Simulation summary

amorphous Al₂O₃ surface with an OH density of 7.2 nm⁻², reaction SiPh(OMe)3 → SiPh(OMe)2* + OMe* (SiPh(OMe)3 = trimethoxy(phenyl)silane), supercell area 2.22 nm², p_gas = 10 Pa by transition-state theory on optB88-vdW//r²SCAN+rVV10 (remark: r2SCAN+rVV10 missed its lab check on sticking probabilities; a product has no bond to the surface, and might desorb; one patch of a glass that a learned potential made; the product can fall back, so it assumes a further step that takes 1 s; the slab has a lower form; with estimated vibrations) → lg(r_net / s⁻¹) per site, competing pathways excluded, T = 150 °C -5.6, lg(r_net / s⁻¹) per site, competing pathways excluded, T = 250 °C -5.0, lg(r_net / s⁻¹) per site, competing pathways excluded, T = 350 °C -6.8, lg(r_net / s⁻¹) per site, competing pathways excluded, T = 450 °C -8.2